Simulation summary

N occupying the oxygen site in a-InGaZnO4, O site originally coordinated by Zn (1.97 Å) and three In (2.06, 2.20 and 2.21 Å) by HSE06 (remark: a learned potential made the glass; not checked against measurements, and a related check on crystals missed; a single hole may be bound too weakly; one site in one model) => effective U of the defect 0.56 eV